Computed values

r²SCAN predicts that Ir$_5$CrV$_2$ in No. 55 has a total DOS at the Fermi energy calculated with SOC of 0.44 per eV per atom and a cohesive energy per atom with spin-orbit coupling (SOC) of 6.06 eV/atom. r²SCAN gives Bi$_2$Ag$_9$Sr in No. 166 a total DOS at the Fermi energy calculated with SOC of 0.42 per eV per atom. r²SCAN gives Au$_2$CoLa$_7$ in No. 15 a total DOS at the Fermi energy calculated with SOC of 1.00 per eV per atom. r²SCAN gives Al$_3$GaPt$_4$ in No. 146 a total DOS at the Fermi energy calculated with SOC of 0.17 per eV per atom. r²SCAN predicts that AuNiLaSi$_2$ in No. 119 has a total DOS at the Fermi energy calculated with SOC of 0.43 per eV per atom. r²SCAN predicts that NpY$_4$N$_5$ in No. 87 has a total DOS at the Fermi energy calculated with SOC of 0.22 per eV per atom. r²SCAN gives CuPt$_4$Y$_2$Si$_3$ in No. 115 a total DOS at the Fermi energy calculated with SOC of 0.43 per eV per atom and a cohesive energy per atom with spin-orbit coupling (SOC) of 5.72 eV/atom. r²SCAN gives IrLa$_2$CaSr in No. 123 a total DOS at the Fermi energy calculated with SOC of 0.62 per eV per atom. r²SCAN predicts that L10 PtV has a total DOS at the Fermi energy calculated with SOC of 0.64 per eV per atom and a cohesive energy per atom with spin-orbit coupling (SOC) of 5.52 eV/atom. r²SCAN gives Sn$_3$Pt$_2$NiYGd$_2$ in No. 38 a total DOS at the Fermi energy calculated with SOC of 0.29 per eV per atom. r²SCAN gives In$_4$AuLa$_5$ in No. 123 a total DOS at the Fermi energy calculated with SOC of 0.78 per eV per atom. r²SCAN+rVV10 gives NaGaPo2 in I4/mcm a total DOS at the Fermi energy calculated with SOC of 0.06 per eV per atom. r²SCAN predicts that Ga$_2$Ir$_3$Ta in No. 123 has a total DOS at the Fermi energy calculated with SOC of 0.28 per eV per atom. r²SCAN gives AlIr$_2$NbSr in No. 119 a total DOS at the Fermi energy calculated with SOC of 0.68 per eV per atom. r²SCAN predicts that Ir$_5$V$_4$Nb in No. 123 has a total DOS at the Fermi energy calculated with SOC of 0.78 per eV per atom and a cohesive energy per atom with spin-orbit coupling (SOC) of 6.25 eV/atom. r²SCAN predicts that Zn$_3$Au$_2$Ca in No. 12 has a total DOS at the Fermi energy calculated with SOC of 0.30 per eV per atom. r²SCAN predicts that SnIrRuMn in No. 216 has a total DOS at the Fermi energy calculated with SOC of 0.47 per eV per atom. r²SCAN+rVV10 gives Au$_2$EuBaAs$_2$ in No. 164 a total DOS at the Fermi energy calculated with SOC of 0.14 per eV per atom. r²SCAN gives Sn$_4$CuNiSr$_2$ in No. 38 a total DOS at the Fermi energy calculated with SOC of 0.39 per eV per atom. r²SCAN predicts that Ir$_3$Ni$_2$Co$_4$ in No. 12 has a total DOS at the Fermi energy calculated with SOC of 1.03 per eV per atom and a cohesive energy per atom with spin-orbit coupling (SOC) of 5.16 eV/atom. r²SCAN+rVV10 predicts that TaFeSe$_3$ in No. 36 has a total DOS at the Fermi energy calculated with SOC of 0.15 per eV per atom. r²SCAN predicts that Pt3ZnAl2 in P4/mmm has a total DOS at the Fermi energy calculated with SOC of 0.36 per eV per atom and a cohesive energy per atom with spin-orbit coupling (SOC) of 4.88 eV/atom. r²SCAN gives Rh$_4$RuHf$_5$ in No. 123 a total DOS at the Fermi energy calculated with SOC of 0.78 per eV per atom and a cohesive energy per atom with spin-orbit coupling (SOC) of 6.60 eV/atom. r²SCAN predicts that Co$_2$TiScSb$_2$ in No. 31 has a total DOS at the Fermi energy calculated with SOC of 1.00 per eV per atom. r²SCAN gives RuIrGe2 in Pmc21 a total DOS at the Fermi energy calculated with SOC of 0.31 per eV per atom. r²SCAN gives PtCoP in No. 129 a total DOS at the Fermi energy calculated with SOC of 0.25 per eV per atom and a cohesive energy per atom with spin-orbit coupling (SOC) of 4.79 eV/atom. r²SCAN gives CaCuAu in P-6m2 a total DOS at the Fermi energy calculated with SOC of 0.39 per eV per atom. r²SCAN gives PtLu in No. 62 a total DOS at the Fermi energy calculated with SOC of 0.52 per eV per atom and a cohesive energy per atom with spin-orbit coupling (SOC) of 6.01 eV/atom. r²SCAN gives Al$_4$Au$_3$AgBa$_2$ in No. 115 a total DOS at the Fermi energy calculated with SOC of 0.56 per eV per atom. r²SCAN predicts that SnAg$_4$Pd in No. 12 has a total DOS at the Fermi energy calculated with SOC of 0.32 per eV per atom. r²SCAN predicts that Au$_5$BaSi$_2$ in No. 62 has a total DOS at the Fermi energy calculated with SOC of 0.28 per eV per atom. r²SCAN predicts that Zn$_6$Au$_4$Ca in No. 187 has a total DOS at the Fermi energy calculated with SOC of 0.33 per eV per atom.